Relaxed structures from a DFT study of vanadium (V, which isn't a vacancy) on Ga's site in GaSb (F-43m)

They can include metastable forms and reference structures, such as a clean host or a free molecule. Learned potentials proposed many of the starting structures, and made any amorphous part.

A periodic cell (Ga127Sb128V, charge -1, net moment 3 μB), relaxed in DD-r2SCAN (6.5% exact exchange):
256
Lattice="-12.2437 12.2437 12.2437 12.2437 -12.2437 12.2437 12.2437 12.2437 -12.2437" pbc="T T T"
Sb 10.713 10.714 -10.713
Ga 12.24 9.182 -6.128
Ga 9.17 12.245 -6.133
Ga 6.123 15.31 -6.122
Sb 4.59 4.613 -4.57
Sb 13.769 7.648 -4.599
Sb 7.649 7.652 -4.591
Sb 4.59 10.714 -4.59
Sb 10.694 10.711 -4.61
Sb 7.652 13.777 -4.591
Sb 4.591 16.84 -4.593
Ga 12.239 6.118 -3.065
Ga 18.363 6.095 -3.088
Ga 3.057 9.187 -3.057
Ga 9.176 9.182 -3.064
Ga 15.298 9.176 -3.068
Ga 6.121 12.245 -3.061
Ga 12.216 12.242 -3.088
Ga 3.063 15.309 -3.063
Ga 6.117 6.136 -3.047
Sb 16.829 7.611 -1.572
Sb 13.732 10.707 -1.572
Sb 16.837 1.531 -1.529
Sb 1.528 4.594 -1.528
Sb 7.649 4.592 -1.53
Sb 13.769 4.583 -1.535
Sb 10.705 7.648 -1.535
Sb 4.589 7.664 -1.519
Sb 1.526 10.715 -1.527
Sb 7.652 10.716 -1.529
Sb 4.59 13.776 -1.53
Sb 1.533 16.838 -1.532
Ga 3.061 0.003 -0.003
Ga 15.311 0 0.007
Ga 21.425 0.002 0.002
Ga -0.003 3.065 0.003
Ga 6.118 3.06 -0.002
Ga 12.24 3.055 0
Ga 18.366 3.065 0.001
Ga 3.057 6.125 0.004
Ga 9.176 6.119 0
Ga 15.298 6.115 -0.006
Ga -0.01 9.193 0.01
Ga 6.121 9.19 0.007
Ga 12.236 9.176 -0.006
Ga 3.057 12.247 0.001
Ga 9.186 12.244 0.001
Ga 6.123 15.304 0.002
Ga 3.064 18.369 -0.003
Ga 0.003 21.43 -0.003
Sb 4.594 -1.528 1.528
Sb 10.713 -1.531 1.531
Sb 16.837 -1.533 1.534
Sb 1.53 1.532 1.53
Sb 7.645 1.524 1.528
Sb 13.775 1.531 1.533
Sb 19.896 1.533 1.532
Sb -1.533 4.596 1.531
Sb 4.59 4.592 1.531
Sb 10.694 4.573 1.528
Sb 16.835 4.595 1.531
Sb 13.732 7.611 1.525
Sb 1.526 7.655 1.532
Sb 7.652 7.654 1.533
Sb 4.588 10.716 1.534
Sb 10.716 10.713 1.531
Sb 1.525 13.774 1.531
Sb 7.654 13.774 1.532
Sb 4.591 16.836 1.53
Sb -1.509 16.857 1.53
Sb 1.541 19.907 1.528
Ga 15.259 9.137 3.04
Ga -3.043 15.323 3.044
Ga 3.067 -3.054 3.061
Ga 9.182 -3.059 3.063
Ga 15.305 -3.065 3.064
Ga 0 0.002 3.061
Ga 6.12 -0.002 3.062
Ga 12.243 0 3.063
Ga 18.363 0.001 3.06
Ga 9.17 3.049 3.063
Ga -3.062 3.066 3.063
Ga 3.062 3.06 3.063
Ga 15.304 3.065 3.062
Ga 0 6.122 3.065
Ga 6.121 6.122 3.063
Ga 12.216 6.095 3.06
Ga -3.077 9.209 3.102
Ga 3.057 9.184 3.064
Ga 9.186 9.183 3.062
Ga -0.013 12.246 3.064
Ga 6.123 12.242 3.06
Ga 3.058 15.304 3.058
Ga 0.013 18.38 3.056
Sb 4.593 -4.59 4.592
Sb 10.712 -4.589 4.592
Sb 1.532 -1.528 4.592
Sb 7.652 -1.529 4.594
Sb 13.774 -1.531 4.593
Sb 19.889 -1.533 4.585
Sb -1.531 1.533 4.591
Sb 4.592 1.531 4.594
Sb 10.712 1.53 4.594
Sb 16.836 1.533 4.592
Sb 1.532 4.591 4.592
Sb 7.652 4.591 4.594
Sb 13.775 4.595 4.593
Sb -1.529 7.651 4.59
Sb 4.591 7.653 4.593
Sb 10.716 7.653 4.593
Sb 1.525 10.714 4.592
Sb 7.655 10.715 4.592
Sb -4.583 10.772 4.6
Sb -1.536 13.78 4.597
Sb 4.588 13.768 4.585
Sb -4.586 16.83 4.597
Sb 1.53 16.836 4.589
Sb -1.53 19.896 4.589
Ga 9.183 -6.119 6.125
Ga 15.301 -6.122 6.126
Ga 6.122 -3.061 6.126
Ga 12.241 -3.058 6.126
Ga 18.362 -3.064 6.121
Ga 3.061 0.001 6.126
Ga 9.182 0.002 6.127
Ga 15.306 0.002 6.121
Ga 0.002 3.061 6.125
Ga 6.123 3.06 6.127
Ga 12.246 3.063 6.122
Ga -3.059 6.126 6.124
Ga 3.063 6.119 6.126
Ga 9.185 6.125 6.122
Ga 15.314 6.135 6.114
Ga -6.081 9.209 6.106
Ga -0.001 9.18 6.126
Ga 6.123 9.184 6.121
Ga 12.256 9.193 6.114
Ga -3.043 12.226 6.141
Ga 3.058 12.24 6.121
Ga 9.188 12.246 6.121
Ga -6.139 15.323 6.141
Ga -0.001 15.301 6.118
Ga 6.123 15.293 6.11
Ga -3.065 18.365 6.118
Ga 3.06 18.363 6.116
Sb 13.779 7.657 7.65
Sb -4.586 13.78 7.648
Sb 4.589 16.816 7.634
Sb 10.713 -7.651 7.654
Sb 7.653 -4.59 7.656
Sb 13.771 -4.589 7.655
Sb 4.591 -1.53 7.656
Sb 10.71 -1.53 7.657
Sb 1.531 1.532 7.656
Sb 7.651 1.529 7.659
Sb 13.776 1.531 7.652
Sb -1.53 4.592 7.654
Sb 4.591 4.589 7.657
Sb 10.714 4.593 7.653
Sb -4.594 7.651 7.654
Sb 1.533 7.65 7.655
Sb 7.652 7.655 7.652
Sb -1.509 10.712 7.674
Sb 4.591 10.713 7.653
Sb 10.717 10.714 7.65
Sb 1.53 13.771 7.653
Sb 7.654 13.774 7.652
Sb -1.533 16.833 7.65
Ga 9.183 -9.18 9.186
Ga 15.301 -9.179 9.182
Ga 12.239 -6.117 9.188
Ga 9.174 -3.051 9.196
Ga 6.119 -0.002 9.195
Ga 12.244 0.004 9.184
Ga -3.059 3.061 9.186
Ga 3.071 3.053 9.196
Ga 9.185 3.063 9.187
Ga -6.118 6.122 9.184
Ga 0.004 6.118 9.188
Ga 6.125 6.123 9.184
Ga 12.248 6.126 9.179
Ga -9.173 9.193 9.173
Ga -3.058 9.18 9.182
Ga 3.064 9.18 9.187
Ga 9.186 9.185 9.18
Ga -6.12 12.246 9.17
Ga 0.013 12.239 9.197
Ga 6.123 12.243 9.183
Ga -3.065 15.301 9.182
Ga 3.06 15.298 9.18
Sb 10.712 -10.713 10.716
Sb 7.653 -7.649 10.714
Sb 10.71 -4.586 10.718
Sb 7.65 -1.524 10.732
Sb -1.527 1.532 10.714
Sb 4.598 1.528 10.732
Sb 10.715 1.529 10.712
Sb -4.591 4.591 10.716
Sb 1.535 4.589 10.719
Sb 7.65 4.593 10.712
Sb 4.593 7.649 10.716
Sb -7.651 7.655 10.71
Sb -1.529 7.65 10.716
Sb 10.715 7.655 10.711
Sb -10.711 10.715 10.71
Sb -4.592 10.714 10.708
Sb 1.541 10.711 10.725
Sb 7.653 10.713 10.714
Sb -7.652 13.774 10.708
Sb -1.53 13.771 10.713
Ga 6.1 -3.106 12.199
Ga 3.015 -0.021 12.199
Ga 12.243 3.065 12.241
Ga -3.058 6.119 12.247
Ga 9.186 6.121 12.241
Ga -6.119 9.184 12.24
Ga 0.003 9.18 12.248
Ga 6.125 9.179 12.245
Ga -3.062 12.24 12.241
Ga 9.174 -6.109 12.254
Ga 9.167 0.041 12.27
Ga 6.162 3.045 12.27
Ga 0.013 3.053 12.254
Ga 3.071 6.112 12.254
Sb 4.466 -1.655 13.649
Sb 7.65 -4.573 13.781
Sb 10.698 -1.526 13.779
Sb 1.549 1.528 13.781
Sb 7.66 1.539 13.834
Sb -1.526 4.589 13.775
Sb 4.595 4.577 13.779
Sb 1.533 7.649 13.776
Sb 7.652 7.647 13.775
Sb -4.59 7.653 13.774
V 6.017 -0.104 15.201
Ga 6.119 -6.11 15.303
Ga 0.012 -0.002 15.303
Ga 3.086 3.045 15.346
Ga -3.056 3.06 15.307
Ga -6.121 6.122 15.305
Ga 0 6.123 15.309
Ga 6.124 6.109 15.308
Ga 9.182 9.18 15.301
Sb 7.651 -7.645 16.834
Sb 4.598 -4.573 16.833
Sb 1.549 -1.524 16.833
Sb -1.524 1.529 16.834
Sb 4.65 1.539 16.844
Sb -4.589 4.591 16.835
Sb 1.529 4.593 16.834
Sb 4.592 7.647 16.835
Ga 3.086 0.041 18.35
Ga 0.004 3.063 18.368
Sb 4.595 -1.526 19.882
Sb 1.529 1.529 19.898
Ga 0 0.004 21.427

A periodic cell (Ga127Sb128V, net moment 2 μB), relaxed in r2SCAN:
256
Lattice="-12.2643 12.2643 12.2643 12.2643 -12.2643 12.2643 12.2643 12.2643 -12.2643" pbc="T T T"
Sb 10.73 10.732 -10.731
Ga 9.198 9.198 -9.198
Sb 10.731 7.666 -7.665
Sb 7.664 10.731 -7.666
Ga 9.197 6.132 -6.132
Ga 15.33 6.132 -6.132
Ga 6.131 9.198 -6.132
Ga 12.264 9.199 -6.132
Ga 9.196 12.265 -6.133
Ga 6.132 15.331 -6.132
Sb 4.598 4.607 -4.592
Sb 10.73 4.599 -4.599
Sb 7.665 7.666 -4.599
Sb 13.796 7.665 -4.6
Sb 4.599 10.732 -4.599
Sb 10.728 10.731 -4.601
Sb 7.664 13.797 -4.599
Sb 4.598 16.863 -4.599
Ga 3.066 3.066 -3.065
Ga 9.197 3.065 -3.066
Ga 15.33 3.066 -3.066
Ga 6.134 6.136 -3.062
Ga 12.263 6.132 -3.066
Ga 18.398 6.127 -3.071
Ga 3.066 9.198 -3.066
Ga 9.197 9.199 -3.066
Ga 6.132 12.264 -3.066
Ga 12.259 12.267 -3.07
Ga 3.066 15.33 -3.065
Ga 6.129 18.392 -3.061
Sb 4.599 1.532 -1.533
Sb 10.731 1.533 -1.532
Sb 16.863 1.533 -1.533
Sb 1.532 4.599 -1.532
Sb 7.665 4.599 -1.532
Sb 13.796 4.598 -1.534
Sb 4.599 7.667 -1.531
Sb 10.73 7.665 -1.534
Sb 16.861 7.657 -1.541
Sb 1.533 10.731 -1.533
Sb 7.664 10.732 -1.533
Sb 13.789 10.73 -1.541
Sb 4.599 13.797 -1.532
Sb 1.533 16.864 -1.533
Sb 7.665 16.861 -1.53
Ga 3.066 0 0
Ga 9.197 -0.001 0
Ga 15.331 0.001 0.002
Ga 21.461 0 0.002
Ga 0 3.066 0
Ga 6.131 3.066 0
Ga 12.264 3.065 0.001
Ga 18.395 3.067 0
Ga 3.066 6.132 0
Ga 9.197 6.132 0.001
Ga 15.329 6.131 0
Ga -0.001 9.198 0
Ga 6.132 9.2 0.002
Ga 12.262 9.198 0
Ga 3.065 12.265 0
Ga 9.198 12.264 0
Ga 0.001 15.33 0
Ga 6.131 15.329 0.002
Ga 3.066 18.396 0.001
Ga -0.001 21.463 0.001
Sb 4.599 -1.532 1.533
Sb 10.73 -1.533 1.534
Sb 16.864 -1.533 1.534
Sb 1.533 1.533 1.534
Sb 7.664 1.532 1.533
Sb 13.797 1.533 1.534
Sb 19.928 1.534 1.534
Sb -1.533 4.599 1.533
Sb 4.599 4.599 1.533
Sb 10.728 4.596 1.533
Sb 16.863 4.599 1.533
Sb 1.533 7.665 1.533
Sb 7.665 7.665 1.534
Sb 13.789 7.657 1.532
Sb -1.535 10.731 1.533
Sb 4.598 10.732 1.534
Sb 10.731 10.732 1.534
Sb 1.532 13.797 1.534
Sb 7.665 13.797 1.534
Sb -1.526 16.871 1.532
Sb 4.599 16.863 1.534
Sb 1.535 19.932 1.533
Ga 3.067 -3.064 3.067
Ga 9.196 -3.065 3.066
Ga 15.33 -3.066 3.067
Ga -0.001 0 3.066
Ga 6.132 0 3.067
Ga 12.264 0 3.066
Ga 18.396 0 3.066
Ga -3.067 3.067 3.067
Ga 3.067 3.065 3.066
Ga 9.196 3.064 3.067
Ga 15.33 3.067 3.066
Ga 0.004 6.128 3.064
Ga 6.132 6.132 3.066
Ga 12.259 6.127 3.068
Ga -3.059 9.19 3.071
Ga 3.065 9.198 3.067
Ga 9.198 9.198 3.066
Ga 15.322 9.19 3.061
Ga -0.003 12.264 3.066
Ga 6.132 12.264 3.066
Ga -3.059 15.338 3.061
Ga 3.065 15.33 3.066
Ga 0.004 18.401 3.069
Sb 4.599 -4.599 4.599
Sb 10.728 -4.597 4.6
Sb 16.864 -4.599 4.599
Sb 1.533 -1.532 4.599
Sb 7.664 -1.533 4.6
Sb 13.797 -1.533 4.599
Sb -1.534 1.533 4.599
Sb 4.599 1.533 4.6
Sb 10.73 1.533 4.599
Sb 16.863 1.534 4.599
Sb -4.6 4.6 4.599
Sb 1.535 4.597 4.6
Sb 7.664 4.599 4.599
Sb 13.796 4.598 4.6
Sb -1.526 7.657 4.6
Sb 4.599 7.665 4.599
Sb 10.73 7.665 4.6
Sb -4.591 10.722 4.608
Sb 1.532 10.731 4.599
Sb 7.665 10.732 4.599
Sb -1.535 13.797 4.599
Sb 4.598 13.797 4.599
Sb -4.599 16.862 4.599
Sb 1.533 16.863 4.6
Ga 9.198 -6.133 6.132
Ga 15.33 -6.131 6.132
Ga 6.131 -3.066 6.133
Ga 12.264 -3.066 6.132
Ga 3.065 0 6.133
Ga 9.198 0 6.133
Ga 15.331 0 6.131
Ga -0.001 3.066 6.132
Ga 6.132 3.066 6.133
Ga 12.263 3.065 6.132
Ga -3.067 6.131 6.132
Ga 3.066 6.133 6.132
Ga 9.197 6.132 6.132
Ga 15.33 6.132 6.132
Ga -6.128 9.19 6.14
Ga 0.001 9.198 6.132
Ga 6.131 9.2 6.131
Ga 12.264 9.198 6.132
Ga -3.059 12.259 6.14
Ga 3.065 12.264 6.132
Ga 9.198 12.265 6.132
Ga -6.138 15.338 6.14
Ga -0.001 15.33 6.132
Ga 6.132 15.329 6.131
Sb 10.73 -7.665 7.666
Sb 7.665 -4.599 7.665
Sb 13.797 -4.598 7.666
Sb 4.599 -1.533 7.666
Sb 10.731 -1.534 7.665
Sb 1.532 1.534 7.665
Sb 7.664 1.532 7.666
Sb 13.799 1.533 7.663
Sb -1.533 4.599 7.666
Sb 4.598 4.599 7.665
Sb 10.731 4.599 7.665
Sb -4.599 7.657 7.673
Sb 1.533 7.665 7.666
Sb 7.665 7.667 7.663
Sb 13.797 7.665 7.665
Sb -7.666 10.731 7.664
Sb -1.526 10.73 7.673
Sb 4.599 10.732 7.665
Sb 10.73 10.731 7.666
Sb -4.6 13.797 7.664
Sb 1.533 13.797 7.665
Sb 7.665 13.797 7.665
Sb 4.598 16.861 7.663
Ga 9.198 -9.199 9.198
Ga 12.264 -6.132 9.199
Ga 3.065 -3.066 9.197
Ga 9.198 -3.066 9.199
Ga 6.132 0 9.201
Ga 12.268 -0.002 9.194
Ga -3.067 3.066 9.198
Ga 3.066 3.066 9.199
Ga 9.198 3.066 9.198
Ga 0 6.132 9.199
Ga 6.13 6.137 9.194
Ga 12.264 6.132 9.198
Ga -9.199 9.198 9.198
Ga -3.067 9.198 9.2
Ga 3.066 9.199 9.198
Ga 9.197 9.199 9.199
Ga -6.133 12.264 9.196
Ga 0.004 12.266 9.203
Ga 6.132 12.264 9.198
Ga 12.259 12.262 9.203
Sb 10.729 -10.731 10.734
Sb 7.665 -7.666 10.731
Sb 10.731 -4.599 10.731
Sb 7.665 -1.534 10.733
Sb -1.534 1.534 10.731
Sb 4.598 1.533 10.733
Sb 10.739 1.534 10.724
Sb 1.533 4.599 10.732
Sb 7.666 4.607 10.724
Sb -7.666 7.665 10.732
Sb -1.533 7.665 10.732
Sb 4.598 7.666 10.731
Sb 10.731 7.666 10.731
Sb -10.732 10.731 10.732
Sb -4.6 10.732 10.731
Sb 1.535 10.731 10.734
Sb 7.664 10.732 10.732
Ga 9.198 -6.132 12.264
Ga 6.126 -3.074 12.256
Ga 3.057 -0.005 12.257
Ga 9.205 0.005 12.257
Ga 0 3.066 12.265
Ga 6.137 3.074 12.257
Ga -3.067 6.133 12.265
Ga 3.066 6.132 12.265
Ga 9.198 6.133 12.265
Ga -6.133 9.198 12.264
Ga -0.001 9.199 12.265
Ga 6.132 9.198 12.265
Sb 7.665 -4.598 13.797
Sb 4.59 -1.542 13.789
Sb 1.534 1.533 13.797
Sb 7.673 1.541 13.789
Sb -1.534 4.599 13.797
Sb 4.598 4.598 13.797
Sb -4.6 7.666 13.798
Sb 1.532 7.666 13.797
Sb 7.664 7.665 13.798
Ga 6.131 -6.13 15.33
Ga 0.001 0 15.33
V 6.131 -0.001 15.33
Ga -3.066 3.066 15.331
Ga 3.058 3.074 15.336
Ga -6.133 6.132 15.331
Ga -0.005 6.137 15.328
Ga 6.132 6.13 15.33
Sb 4.598 -4.598 16.864
Sb 1.534 -1.534 16.864
Sb -1.533 1.533 16.863
Sb 4.59 1.541 16.872
Sb -4.6 4.599 16.863
Sb 1.525 4.607 16.865
Ga 3.058 0.005 18.404
Ga -0.002 3.066 18.397
Sb 1.525 1.534 19.937

A periodic cell (Ga127Sb128V, charge -1, net moment 3 μB), relaxed in r2SCAN:
256
Lattice="-12.2643 12.2643 12.2643 12.2643 -12.2643 12.2643 12.2643 12.2643 -12.2643" pbc="T T T"
Sb 10.732 10.732 -10.732
Ga 12.261 9.198 -6.138
Ga 9.187 12.266 -6.143
Ga 6.134 15.336 -6.133
Sb 4.597 4.62 -4.578
Sb 7.662 7.665 -4.598
Sb 13.792 7.661 -4.607
Sb 4.598 10.732 -4.598
Sb 10.713 10.729 -4.616
Sb 7.665 13.8 -4.599
Sb 4.599 16.868 -4.601
Ga 6.127 6.146 -3.052
Ga 12.259 6.128 -3.07
Ga 18.395 6.107 -3.091
Ga 3.062 9.202 -3.062
Ga 9.192 9.198 -3.069
Ga 15.324 9.192 -3.073
Ga 6.132 12.266 -3.066
Ga 12.238 12.263 -3.091
Ga 3.068 15.334 -3.068
Sb 16.857 7.626 -1.572
Sb 13.757 10.725 -1.572
Sb 16.865 1.533 -1.531
Sb 1.53 4.601 -1.53
Sb 7.662 4.6 -1.533
Sb 13.792 4.591 -1.537
Sb 4.596 7.677 -1.521
Sb 10.723 7.661 -1.537
Sb 1.529 10.733 -1.53
Sb 7.665 10.734 -1.531
Sb 4.598 13.799 -1.532
Sb 1.535 16.866 -1.535
Ga 3.067 0.003 -0.004
Ga 15.337 0 0.007
Ga 21.462 0.002 0.001
Ga -0.003 3.07 0.003
Ga 6.128 3.066 -0.003
Ga 12.261 3.06 0
Ga 18.397 3.07 0.001
Ga 3.062 6.136 0.004
Ga 9.192 6.129 0
Ga 15.324 6.125 -0.006
Ga -0.01 9.208 0.01
Ga 6.131 9.205 0.007
Ga 12.256 9.192 -0.006
Ga 3.062 12.268 0.002
Ga 9.201 12.265 0.001
Ga 6.133 15.33 0.001
Ga 3.069 18.4 -0.003
Ga 0.003 21.466 -0.003
Sb 4.602 -1.53 1.53
Sb 10.732 -1.533 1.534
Sb 16.866 -1.536 1.537
Sb 1.533 1.535 1.533
Sb 7.659 1.527 1.53
Sb 13.799 1.533 1.536
Sb 19.929 1.535 1.535
Sb -1.536 4.604 1.534
Sb 4.598 4.6 1.534
Sb 10.713 4.582 1.531
Sb 16.863 4.602 1.533
Sb 13.757 7.626 1.527
Sb 1.529 7.668 1.535
Sb 7.665 7.667 1.536
Sb 4.596 10.735 1.537
Sb 10.734 10.731 1.533
Sb 1.527 13.797 1.534
Sb 7.667 13.798 1.535
Sb -1.512 16.885 1.532
Sb 4.599 16.864 1.533
Sb 1.544 19.941 1.531
Ga 15.287 9.155 3.045
Ga -3.049 15.348 3.048
Ga 3.073 -3.059 3.066
Ga 9.198 -3.065 3.068
Ga 15.331 -3.07 3.07
Ga 0 0.002 3.066
Ga 6.131 -0.001 3.067
Ga 12.264 0 3.068
Ga 18.395 0.001 3.065
Ga -3.067 3.071 3.068
Ga 3.067 3.066 3.068
Ga 9.187 3.055 3.068
Ga 15.33 3.07 3.067
Ga -0.001 6.134 3.07
Ga 6.132 6.132 3.068
Ga 12.238 6.107 3.065
Ga -3.085 9.226 3.105
Ga 3.062 9.2 3.07
Ga 9.201 9.199 3.067
Ga -0.014 12.267 3.069
Ga 6.133 12.263 3.065
Ga 3.063 15.33 3.063
Ga 0.013 18.41 3.061
Sb 4.601 -4.597 4.6
Sb 10.731 -4.598 4.6
Sb 1.534 -1.531 4.6
Sb 7.665 -1.532 4.602
Sb 13.797 -1.533 4.601
Sb 19.923 -1.536 4.594
Sb -1.534 1.535 4.599
Sb 4.6 1.533 4.602
Sb 10.73 1.533 4.602
Sb 16.864 1.535 4.6
Sb 1.534 4.599 4.6
Sb 7.665 4.599 4.602
Sb 13.798 4.602 4.601
Sb -1.534 7.666 4.598
Sb 4.598 7.666 4.601
Sb 10.734 7.666 4.601
Sb 1.527 10.732 4.599
Sb 7.667 10.733 4.6
Sb -4.599 10.798 4.6
Sb -1.54 13.803 4.605
Sb 4.596 13.792 4.594
Sb -4.594 16.857 4.605
Sb 1.532 16.864 4.596
Sb -1.533 19.929 4.596
Ga 9.198 -6.129 6.135
Ga 15.327 -6.133 6.137
Ga 6.132 -3.066 6.136
Ga 12.261 -3.063 6.136
Ga 18.393 -3.069 6.132
Ga 3.066 0.001 6.136
Ga 9.197 0.002 6.138
Ga 15.331 0.002 6.132
Ga 0.002 3.067 6.135
Ga 6.134 3.065 6.138
Ga 12.267 3.068 6.133
Ga -3.065 6.137 6.134
Ga 3.068 6.13 6.136
Ga 9.2 6.135 6.133
Ga 15.34 6.145 6.124
Ga -6.094 9.226 6.114
Ga -0.001 9.195 6.137
Ga 6.133 9.199 6.132
Ga 12.277 9.208 6.124
Ga -3.05 12.246 6.149
Ga 3.063 12.261 6.132
Ga 9.203 12.267 6.132
Ga -6.151 15.347 6.149
Ga -0.002 15.326 6.128
Ga 6.133 15.319 6.121
Ga -3.071 18.395 6.128
Ga 3.065 18.394 6.126
Sb 4.597 16.846 7.648
Sb 10.731 -7.664 7.667
Sb 7.666 -4.598 7.669
Sb 13.794 -4.596 7.668
Sb 4.599 -1.533 7.668
Sb 10.728 -1.532 7.67
Sb 1.534 1.535 7.669
Sb 7.663 1.532 7.672
Sb 13.798 1.533 7.666
Sb -1.532 4.6 7.667
Sb 4.599 4.597 7.67
Sb 10.732 4.6 7.666
Sb -4.601 7.666 7.665
Sb 1.535 7.663 7.668
Sb 7.665 7.667 7.666
Sb 13.802 7.67 7.663
Sb -1.512 10.73 7.687
Sb 4.599 10.731 7.666
Sb 10.735 10.732 7.663
Sb -4.594 13.803 7.659
Sb 1.532 13.794 7.666
Sb 7.667 13.797 7.665
Sb -1.536 16.861 7.663
Ga 9.198 -9.196 9.201
Ga 15.327 -9.194 9.198
Ga 12.26 -6.128 9.203
Ga 9.19 -3.056 9.211
Ga 6.129 -0.002 9.21
Ga 12.263 0.004 9.201
Ga -3.064 3.067 9.201
Ga 3.075 3.058 9.211
Ga 9.2 3.068 9.203
Ga -6.129 6.134 9.198
Ga 0.004 6.128 9.203
Ga 6.136 6.131 9.201
Ga 12.268 6.137 9.194
Ga -9.189 9.208 9.189
Ga -3.062 9.195 9.198
Ga 3.069 9.195 9.202
Ga 9.202 9.201 9.196
Ga -6.13 12.267 9.185
Ga 0.013 12.259 9.212
Ga 6.133 12.264 9.199
Ga -3.071 15.326 9.197
Ga 3.065 15.324 9.196
Sb 10.731 -10.731 10.733
Sb 7.666 -7.662 10.733
Sb 10.728 -4.594 10.736
Sb 7.662 -1.527 10.75
Sb -1.53 1.535 10.733
Sb 4.605 1.53 10.75
Sb 10.731 1.531 10.733
Sb -4.599 4.599 10.733
Sb 1.537 4.596 10.736
Sb 7.663 4.599 10.733
Sb -7.664 7.668 10.728
Sb -1.531 7.663 10.734
Sb 4.6 7.661 10.734
Sb 10.733 7.668 10.729
Sb -10.729 10.733 10.728
Sb -4.6 10.732 10.726
Sb 1.544 10.729 10.743
Sb 7.666 10.731 10.732
Sb -7.665 13.797 10.726
Sb -1.533 13.794 10.731
Ga 6.111 -3.109 12.221
Ga 3.022 -0.021 12.221
Ga 9.19 -6.119 12.274
Ga 9.18 0.039 12.293
Ga 6.171 3.048 12.293
Ga 0.012 3.058 12.275
Ga 12.263 3.071 12.262
Ga -3.063 6.13 12.267
Ga 3.075 6.123 12.274
Ga 9.202 6.132 12.262
Ga -6.129 9.2 12.261
Ga 0.003 9.195 12.268
Ga 6.135 9.195 12.266
Ga -3.067 12.261 12.262
Sb 4.482 -1.649 13.682
Sb 7.662 -4.581 13.804
Sb 10.717 -1.529 13.802
Sb 1.551 1.53 13.804
Sb -1.529 4.597 13.798
Sb 4.603 4.585 13.802
Sb -4.598 7.666 13.797
Sb 1.535 7.661 13.799
Sb 7.665 7.66 13.798
Sb 7.666 1.534 13.864
V 6.029 -0.103 15.227
Ga 6.129 -6.12 15.328
Ga 0.011 -0.002 15.328
Ga -3.061 3.065 15.333
Ga -6.131 6.132 15.331
Ga 0.002 6.131 15.335
Ga 6.135 6.119 15.334
Ga 9.197 9.195 15.327
Ga 3.094 3.048 15.37
Sb 7.663 -7.658 16.862
Sb 4.605 -4.581 16.861
Sb 1.551 -1.527 16.861
Sb -1.527 1.532 16.862
Sb 4.665 1.534 16.864
Sb -4.597 4.599 16.864
Sb 1.534 4.599 16.862
Sb 4.599 7.66 16.864
Ga 3.094 0.039 18.379
Ga 0.004 3.068 18.399
Sb 4.603 -1.529 19.916
Sb 1.534 1.531 19.929
Ga 0.002 0.004 21.462
